Calculated properties

Compound, Space group, System, Theory, Remark, Result
HfNi4Pt, F-43m, "neutral Ni vacancy (VNi), 24-atom cell", r²SCAN, -, mean outward shift of the defect site's first shell of neighbours -0.047 Å; largest shift of a host atom 0.051 Å
Ag2RhCl6, R-3, "neutral Ag vacancy, 36-atom cell", r2SCAN+D3(BJ), -, mean outward shift of the defect site's first shell of neighbours -0.003 Å; largest shift of a host atom 0.526 Å
NbRuTiW, Pmmm, "neutral W on the Nb site (WNb), 32-atom cell", r²SCAN, -, mean outward shift of the defect site's first shell of neighbours -0.023 Å; largest shift of a host atom 0.029 Å
quadruple perovskite CdCu3Fe4O12, -, "neutral O vacancy (VO), 40-atom cell", r²SCAN, -, mean outward shift of the defect site's first shell of neighbours 0.077 Å; largest shift of a host atom 0.185 Å
AuLiP2, Cc, "neutral P vacancy (VP) (4-fold site), 32-atom cell", GGA-PBEsol, -, mean outward shift of the defect site's first shell of neighbours -0.259 Å; largest shift of a host atom 1.076 Å
Ca3Ni4Si4, I-43m, "neutral Ni on the Si site (NiSi), 33-atom cell", r²SCAN, -, mean outward shift of the defect site's first shell of neighbours 0.133 Å; largest shift of a host atom 0.197 Å
ordered GaP0.5As0.25Sb0.25, Pm, "neutral Sb on the As site (SbAs), 32-atom cell", r²SCAN, -, mean outward shift of the defect site's first shell of neighbours 0.125 Å; largest shift of a host atom 0.138 Å
ordered Sn0.5Ge0.5S0.5Se1.5, P3m1, "neutral Ge on the Sn site (GeSn) (next to 3 S and 3 Se), 36-atom cell", r2SCAN+D3(BJ), -, mean outward shift of the defect site's first shell of neighbours -0.115 Å; largest shift of a host atom 0.126 Å
BiCsF6Rb2, R3, "neutral F vacancy (VF) (site 2 of 2), 40-atom cell", GGA-PBEsol, -, mean outward shift of the defect site's first shell of neighbours 0.058 Å; largest shift of a host atom 0.423 Å
BaCoO8S2, C2/m, "neutral O vacancy (VO) (site 3 of 3), 36-atom cell", r²SCAN, -, mean outward shift of the defect site's first shell of neighbours -0.186 Å; largest shift of a host atom 0.204 Å
PbTe4Y2, P-1, "neutral Te vacancy (VTe) (4-fold site), 35-atom cell", GGA-PBEsol, -, mean outward shift of the defect site's first shell of neighbours 0.105 Å; largest shift of a host atom 0.222 Å
AlSn2Y, P4/mmm, "neutral Sn vacancy (VSn), 32-atom cell", r²SCAN, -, mean outward shift of the defect site's first shell of neighbours -0.043 Å; largest shift of a host atom 0.177 Å
ordered InCl0.25I0.75, Cmmm, "neutral I on the Cl site (ICl), 32-atom cell", r²SCAN, doubtful: the cell's symmetry or starting geometry may have kept it from a lower structure, mean outward shift of the defect site's first shell of neighbours 0.207 Å; largest shift of a host atom 0.283 Å
InSn5Y8, I-4, "neutral Sn vacancy (VSn) (site 2 of 2), 28-atom cell", r²SCAN, -, mean outward shift of the defect site's first shell of neighbours 0.048 Å; largest shift of a host atom 0.167 Å
MgHfRh4Zn2, P4/mmm, "neutral Hf vacancy, 32-atom cell", GGA-PBEsol, -, mean outward shift of the defect site's first shell of neighbours -0.105 Å; largest shift of a host atom 0.106 Å
Al3In3PSb5, P3m1, "neutral In on the Sb site (InSb) (site 2 of 5), 36-atom cell", r²SCAN, -, mean outward shift of the defect site's first shell of neighbours -0.018 Å; largest shift of a host atom 0.108 Å
NbReS2Te2, Imm2, "neutral S vacancy (VS) (next to 2 Nb and 1 Re), 36-atom cell", r²SCAN, -, mean outward shift of the defect site's first shell of neighbours -0.078 Å; largest shift of a host atom 0.154 Å
C2N4Nb3Ti3, Pm, "neutral N vacancy (VN) (next to 5 Nb and 1 Ti), 24-atom cell", GGA-PBEsol, -, mean outward shift of the defect site's first shell of neighbours 0.015 Å; largest shift of a host atom 0.039 Å
ordered Hf2CSi0.5Ge0.5, P-6m2, "neutral Ge on the C site (GeC), 32-atom cell", r²SCAN, -, mean outward shift of the defect site's first shell of neighbours 0.173 Å; largest shift of a host atom 0.177 Å
CoFeRh4, Pmmm, "neutral Rh vacancy (VRh) (next to 4 Co and 8 Rh), 48-atom cell", r²SCAN, -, mean outward shift of the defect site's first shell of neighbours -0.032 Å; largest shift of a host atom 0.052 Å
Mn3Ti, P3m1, "neutral Mn vacancy (VMn) (site 1 of 5), 36-atom cell", GGA-PBEsol, -, mean outward shift of the defect site's first shell of neighbours -0.008 Å; largest shift of a host atom 0.132 Å
ordered Zr0.2Ti0.8Fe, P4/mmm, "neutral Ti on the Zr site (TiZr), 40-atom cell", r²SCAN, doubtful: the result may have an error that comes from the set-up or the analysis, mean outward shift of the defect site's first shell of neighbours -0.038 Å
La3Y2ScTe6, C2/m, "neutral Sc-on-La antisite (site 1 of 2), 36-atom cell", r²SCAN, -, mean outward shift of the defect site's first shell of neighbours -0.168 Å; largest shift of a host atom 0.194 Å
ordered In0.625Al0.375P0.125Sb0.875, Pm, "neutral Sb vacancy (VSb) (site 2 of 7), 32-atom cell", r²SCAN, -, mean outward shift of the defect site's first shell of neighbours -0.218 Å; largest shift of a host atom 0.678 Å